Calculated properties

At the WC level, HfZr2TiS4O4 (space group C2) shows a volume per atom of 17.6 A^3/atom.
At the HSE level, ST12 Ge(001) surface (8.9-Å-thick slab passivated with hydrogen) shows a calculated Eg (direct) of 1.939 eV.
According to GGA-PBE, the (010) surface of ZrTiNb2N4 (space group C2/m) (7.8 Å film) has a N(E) within ~0.2 eV of EF of 0.574 states/eV per atom.
According to PET-OMAD-S+D3(BJ) (machine-learned potential), chalcopyrite AgAlTe2 has a ΔEf of -0.18 eV/atom.
At the PBE+D3(BJ) level, trigonal CdMgSe2(11-20) surface (space group No. 156) (film thickness 8.6 Å) shows a calculated Eg (direct) of 2.060 eV.
At the AM05 level, a Ru-on-Co substitution in half-Heusler BiCoHf (space group No. 216) (site fraction 1/8) (remark: doubtful) shows a total spin magnetic moment of the cell of 0.000 Bohr magnetons and a maximum local spin moment of 0.000 Bohr magnetons.
At the r²SCAN level, a two-dimensional crystal of SSe5Sn2Zr shows an IP of 6.33 eV.
According to GGA-PBEsol, a neutral C interstitial in η-carbide CMn3W3 (28 atoms/cell) has a maximum host-atom displacement of 0.503 Å.
According to PET-OMat-S (machine-learned potential), a neutral vacancy on the C sublattice in orthorhombic CNNb2 (space group No. 44) (32-atom cell, chemical potentials of the pure elements) has a defect formation enthalpy ΔHf of 1.79 eV.
At the PET-MAD-S 1.6 (machine-learned potential) level, orthorhombic AsCa6N2P (space group No. 31) shows a Voigt–Reuss–Hill shear modulus of 42.32 GPa, an aggregate Young's modulus Y (VRH) of 103.8 GPa, a largest normal-mode wavenumber at the simulation cell's Brillouin-zone center of 501.1 cm⁻¹, an energy relative to the composition-weighted average of Ca3NAs and Ca3NP in their Pnma forms of 2.676 meV per atom, a ν_VRH of 0.226 and an isotropic aggregate VP of 6.366 km s⁻¹.
At the GGA-PBEsol level, orthorhombic GeNiPdSi(010) surface (space group No. 26) (film thickness 6.1 Å) (remark: doubtful: it includes the strain energy of another functional's geometry) shows a surface energy per unit area of 1.74 J/m^2.
According to GGA-PBEsol, a neutral vacancy on the Cl sublattice in cubic Cl6Cs2Sn (space group No. 225) (36 atoms/cell) (remark: doubtful: the moment doesn't fit the electron count, so bands are partly filled on this k-mesh) has a total spin magnetic moment of the cell of 0.750 Bohr magnetons and a maximum local spin moment of 0.265 Bohr magnetons.